Computed values

LAK run on Mg2ZnSeTe2 in I-4m2 finished: V/N = 30 Å^3/atom